{"formula": "Pt7Al", "sg": "Fm-3m", "xc": "PBEsol", "average DOS within approximately ±0.4 eV of the Fermi level [states/eV per atom]": 0.974}